Computed values

formula	symmetry	system	functional	result
Ti₃C₂Ge MAX phase	-	-3% [11̄00] uniaxial strain	r²SCAN	D(E) averaged from about 0.4 eV below to about 0.4 eV above EF 0.300 states/eV per atom
hexagonal Hf₅CuSn₃	P6₃/mcm, no. 193	+2% biaxial strain in (0001), no Poisson relaxation	PBEsol	D(E) averaged from about 0.4 eV below to about 0.4 eV above EF 0.729 states/eV per atom; E_strain 15.55 meV atom⁻¹; average in-plane normal stress (+ tensile, − compressive) 5.877 GPa